DFT results

1. Ru substituting for Cu at the Σ5 (310)[001] symmetric tilt grain boundary in θ-CuAl2, number of solute atoms per unit GB area = 1.1 nm⁻²: PBEsol (remark: not checked against measurements; may include another fault beside the boundary; the solute's site lies off the boundary plane) lowest segregation energy relative to the same kind of site in bulk CuAl2 (negative if bound) -0.02 eV